Computed values

Within Boltzmann transport at a constant relaxation time (r²SCAN's bands fitted to HSE06's, with spin-orbit coupling), CaSnSe2 in I41/amd (temperature: 300, bands: hse06, doping: 19) is found to have a Seebeck coefficient at 300 K and a hole concentration of 10¹⁹ cm⁻³ in the constant relaxation time approximation of 264 uV/K, a conductivity mass of holes (p = 10¹⁹ cm⁻³, T = 300 K) of 0.15 m0, a Nv*K* for 10¹⁹ holes/cm³ at T = 300 K of 11.8, a maximum p-type power factor at 300 K (τ = 10 fs) of 16.6 μW/(cm K²), a doping-optimized p-type power factor along the most favorable axis at 300 K for a 10 fs scattering time of 24.5 μW/(cm K²) and a p-type power factor anisotropy at 300 K (best-axis peak over worst-axis value at the same doping) of 29.3.
Sn₃Co₄LaSb₉ in R3 (temperature: 300, bands: hse06, doping: 19) was studied in Boltzmann transport at a constant relaxation time (r²SCAN's bands fitted to HSE06's, with spin-orbit coupling), where its Seebeck coefficient at 300 K and a hole concentration of 10¹⁹ cm⁻³ in the constant relaxation time approximation equals 85 uV/K, its conductivity mass of holes (p = 10¹⁹ cm⁻³, T = 300 K) equals 0.14 m0, its Nv*K* for 10¹⁹ holes/cm³ at T = 300 K equals 1.0, its maximum p-type power factor at 300 K (τ = 10 fs) equals 12.9 μW/(cm K²), its doping-optimized p-type power factor along the most favorable axis at 300 K for a 10 fs scattering time equals 18.8 μW/(cm K²) and its p-type power factor anisotropy at 300 K (best-axis peak over worst-axis value at the same doping) equals 1.5.
Within Boltzmann transport at a constant relaxation time (r²SCAN's bands fitted to HSE06's, with spin-orbit coupling), Ga₁₂CdK₄Sb₆P₄ in I4̄3m (temperature: 300, bands: hse06, doping: 19) is found to have a Seebeck coefficient at 300 K and a hole concentration of 10¹⁹ cm⁻³ in the constant relaxation time approximation of 341 uV/K, a conductivity mass of holes (p = 10¹⁹ cm⁻³, T = 300 K) of 0.80 m0, a Nv*K* for 10¹⁹ holes/cm³ at T = 300 K of 2.3, a maximum p-type power factor at 300 K (τ = 10 fs) of 8.0 μW/(cm K²), a doping-optimized p-type power factor along the most favorable axis at 300 K for a 10 fs scattering time of 8.0 μW/(cm K²) and a p-type power factor anisotropy at 300 K (best-axis peak over worst-axis value at the same doping) of 1.0.